DFT results

According to r2SCAN with HSE06 band edges, interstitial C in tetragonal BaTiO3 (P4mm) (remark: the perfect host is probably unstable at 0 K; a lower state may be missing; the host's gap is unsure) has an E(+4/+2) - E_VBM of 2.70 eV, an E_CBM - E(+4/+2) of 0.61 eV, an E(+2/0) - E_VBM of 2.71 eV and an E_CBM - E(+2/0) of 0.60 eV.
At the transition-state theory on HSE06-D3(BJ)//r2SCAN+rVV10 level, BCl3 adsorbed on H-terminated Si0.5Ge0.5(100)-(2×1) (one H per dimer atom) (lateral cell area 1.22 nm², under 10 Pa of gas) (remark: not checked against measurements; one random arrangement of the alloy) shows a lg θ_eq for molecular adsorption at 250 °C, with no reactions considered of -8.3.
At the transition-state theory on optB88-vdW//r2SCAN+rVV10 (no better than guessing on published processes) level, the initial uptake of trimethylaluminium with no inhibitor on Cu(111) (bare) against a-Si3N4 terminated by NH2 at 4.3 per nm² and NH at 4.3 per nm² (precursor pressure of 10 Pa) (remark: r2SCAN+rVV10 missed its lab check on sticking probabilities; first steps on ideal surfaces, not a film's selectivity; one patch of a glass that a learned potential made; the limits are for a further step that takes 1 s or no time; the slab has a lower form; this approach missed its lab check on selectivity; uptake on Cu(111) may be too high) shows a lower bound on log10 of the ratio of uptake rates, Cu(111) to Si3N4, at 150 °C of -8.7, a lower bound on log10 of the ratio of uptake rates, Cu(111) to Si3N4, at 250 °C of -7.3, a lower bound on log10 of the ratio of uptake rates, Cu(111) to Si3N4, at 350 °C of -5.9, an upper bound for the uptake rate on Cu(111) relative to that on Si3N4, as log10, at 150 °C of 0.0, an upper bound for the uptake rate on Cu(111) relative to that on Si3N4, as log10, at 250 °C of 0.5 and an upper bound for the uptake rate on Cu(111) relative to that on Si3N4, as log10, at 350 °C of 0.9.
According to HSE06 ΔSCF on r2SCAN+rVV10 geometries, a C atom (in C2H3O; bonded to 3 H and C) of reacted acetic acid (split into C2H3O (on Hf and O) and OH (on Hf)) on clean monoclinic HfO2(001) surface (coverage 0.95 × 10¹⁴ cm⁻²) (remark: not checked against measurements; the surface is metastable, as it has a lower form; other products may be lower) has a C 1s core-level shift with respect to C bound to 3 H and another C in gaseous AcOH of -0.43 eV.
At the LAK on r2SCAN geometries level, an O atom (bonded to 1 In, 1 Ga and 2 Zn; 2.64 Å from the defect) at an O vacancy (charge 0; the missing O was bonded to 1 In, 2 Ga and 1 Zn; nearest metals In at 1.4 Å, Ga at 1.8 Å, Zn at 2.5 Å, Ga at 2.5 Å and Ga at 3.5 Å) in amorphous phase of In-Ga-Zn-O with 1:2:1 cation stoichiometry (remark: such values missed their lab check; a learned potential made the glass) shows a ¹⁷O QCC (C_Q) of -2.71 MHz.
According to rev-vdW-DF2, the reaction Rh(C2H4)2(acac)* → Rh(C2H4)(acac)* + C2H4* on Rh(111) (acac: acetylacetonate) (remark: this method missed its lab check; it probably has a faster way to split; DFT didn't follow the whole path) has an activation barrier relative to the adsorbed reactant of 0.38 eV and an apparent activation barrier, referenced to the gas-phase reactant of -2.08 eV.
According to HSE06 at r2SCAN's lattice, the Si-vacancy pair (Si_C–Vac_C) in 4H-SiC (P63mc) (4H polytype, charge 0, C1 symmetry, local vibrational mode: the highest of 2, in a phonon gap) (remark: its lab check passed, but had no case like this) has a harm. freq. of 658 cm^-1.
According to PBE0-D3(BJ)//ωB97X-D3(BJ), the gas-phase dissociative electron attachment e⁻ + NbO(OH)3 → NbO(OH)2 + OH⁻ (remark: not checked against measurements) has a 0 K thermochemical threshold energy of 3.43 eV.
At the r2SCAN+rVV10//rev-vdW-DF2 level, the reaction Ru(acac)* → Ru* + acac* on Ru(10-15) (acac: acetylacetonate) (remark: this method puts whole depositions too far uphill) shows a Δ_rE for separately adsorbed species of -0.06 eV.
At the r2SCAN+rVV10 level, the etch step HBr(g) → Br (on 1 Al) + H (on 1 N) (HBr splitting its H-Br bond, starting over Al and N) on pristine AlN(10-10) (0.93 nm² surface cell) (remark: not checked against measurements; no saddle was found) shows an activation energy barrier with the start of the path taken as zero of 0.00 eV.
According to r2SCAN meta-GGA, the B-P pair (B_Si–P_Si) in beta-Si3N4 (lowest-energy structure taken separately for each charge) (remark: the pair may not be bound; not checked against measurements) has a charge-state -2 relaxation volume, Fermi level pinned to the valence band edge of -4.4 Å3, a trace of the relaxation volume tensor for q = -2, E_F at the CBM of -9.0 Å3, a dΔE_f/dε for (001) in-plane biaxial strain (positive in tension), q = -2, ε_F = 0 at the VBM of 4 meV/%, a rate of change of the formation energy with uniaxial-stress tensile strain along [100], q = -2, Fermi energy at the valence band edge, lowest value over orientations of -25 meV/% and a formation energy change per unit tensile strain under [100] uniaxial stress, highest value over orientations, q = -2, E_F at the valence band maximum of 27 meV/%.
At the scalar-relativistic MP2 level, a two-atom system of uncharged Mg and Se in free space (most stable electronic state found, E = 0 for the dissociated atoms) (remark: not checked against measurements) shows an interatomic potential energy U(r) at r = 1.8 Å of 0.404 eV, an interatomic potential energy U(r) at r = 2 Å of -1.464 eV and an interatomic potential energy U(r) at r = 2.2 Å of -1.998 eV.
According to PBEsol + Boltzmann transport with a constant mean free path, ScCu4Sn (F-43m) (r2SCAN-optimized geometry) (remark: not checked against measurements; the lattice has imaginary phonons at 295 K in one or more functionals) has a three-axis average of the transverse orbital MR at a field-mean free path product of 100 T nm of 1.5 %, a three-axis average of the transverse orbital MR at a field-mean free path product of 1000 T nm of 31 %, a longitudinal Lorentz-force magnetoresistance Δρ/ρ_0 (three-axis mean, B × mean free path = 100 T nm) of 0.85 % and a longitudinal Lorentz-force magnetoresistance Δρ/ρ_0 (three-axis mean, B × mean free path = 1000 T nm) of 13 %.
According to rev-vdW-DF2, a 3-atom Rh cluster on Si(100)-(2×1), with one F on each dimer atom (lowest form found, including any reaction with the surface) (remark: the same calculation in r2SCAN+rVV10 missed its lab check; an atom lies within the surface; may include a change of the surface itself; it reacts with the surface, and a lower structure may well be missing) has an energy gain per atom on clustering of isolated adatoms (positive if clustering is favourable) of 0.40 eV.
According to optB88-vdW//rev-vdW-DF2, dissociation of adsorbed SiF2I2 into adsorbed SiF2I and an adsorbed I atom on Si-terminated MnP-type RhSi(011) (axes b < a < c) (remark: not checked against measurements) has a Δ_rE for separately adsorbed species of -1.48 eV.
According to HSE06 on r2SCAN geometries, an H atom (of a hydroxyl; nearest O at 1.002 and 1.51 Å; its O has In at 2.13 Å (which has 6 O), Zn at 2.29 Å (5 O), In at 2.35 Å (6 O)) at interstitial H (charge -1; as a hydroxyl; nearest metals Ga at 2.4 Å, Zn at 2.6 Å, Ga at 2.6 Å, In at 2.7 Å and In at 2.9 Å) in amorphous InGaZnO4 (cooled at 3 K/ps) (remark: such values missed their lab check, which had only other elements; a learned potential made the glass; metals trap two of the electrons, and in HSE06 such forms are almost never as stable as charge +1; includes a lasting rearrangement of the glass) has a ²H quadrupolar coupling constant (C_Q) of 0.180 MHz and an asymmetry η_Q of the quadrupole coupling tensor of 0.04.
According to PBE0-D3(BJ)//ωB97X-D3(BJ), the gas-phase dissociative electron attachment e⁻ + SnF4(OMe2) → SnF3(OMe2)⁻ (as loosely held pieces) + F (remark: not checked against measurements) has a 0 K thermochemical threshold energy of 0.87 eV.
At the PBEsol ΔSCF on r2SCAN geometries level, the Al-F pair (Al_Ge–F_i) in diamond-cubic Ge (Fd-3m) (at the measured lattice, charge -2, atom: F with 1 Al at 1.80 Å, part of the defect) (remark: such values missed their lab check, which had only other elements; one k-point can split like atoms by about 0.3 eV) shows a F 1s binding energy minus that of interstitial fluorine in charge state -1 of 1.11 eV.
At the DFT (PBEsol) level, GaN (wurtzite), B content 4.17% of cation sites ((0001) thin film, in-plane biaxial strain -3%, one Ga46B2N48 quasirandom supercell, homogeneous ferroelectric switching along the path through the planar h-BN-like configuration) shows a P_sp (half the switching charge along c) of 149.0 μC cm⁻².
According to r2SCAN meta-GGA, the Σ9 (221)[1-10] symmetric tilt grain boundary in rock-salt MgO (remark: not checked against measurements) has an interfacial energy of the grain boundary of 2.302 J m-2 and a grain boundary expansion (excess volume per unit area) of 0.59 angstrom.
According to ωB97M-V//r2SCAN+rVV10, the reaction O-H* + MoO2Cl2 → O-MoO2Cl* + HCl at a full inhibitor layer of dichlorodimethylsilane (bound by SiMe2Cl2 + H* → SiC2H6Cl* + HCl; 2.8 per nm²) on amorphous SiO2 with 4.1 OH per nm² (1.45 nm² cell) (remark: not checked against measurements; one patch of a glass that a learned potential made; the slab has a lower form) has a ΔE‡ relative to the separated reactants of 0.47 eV, an activation energy from the adsorbed state of 0.94 eV, a ΔE_rxn (separated reactants → adsorbed products) of 0.15 eV and a reaction energy between isolated reactants and isolated products of 0.19 eV.
At the RPBE//rev-vdW-DF2 level, the reaction Me-amd* + N2H4* → HMe-amd* + NH2NH* on Ni(111) (HMe-amd: N,N'-dimethylacetamidine, Me-amd: N,N'-dimethylacetamidinate) shows an E_a relative to separately adsorbed reactants of 1.03 eV.
At the B3LYP-D4/C-PCM with no outer waters level, the aqueous species Hg(NO3)(H2O)5⁺ (octahedral, singlet, ligand bound by 1 O; ligand, in any protonation state: nitrate) shows a maximum harmonic frequency ω_max of 3817 cm^-1.
According to B2GP-PLYP-D3(BJ)//ωB97X-D3(BJ), the gas-phase dissociation GaH2(OiPr) → GaH(OiPr) + H (remark: not checked against measurements) has a bond dissociation energy (BDE) at 0 K of 3.31 eV.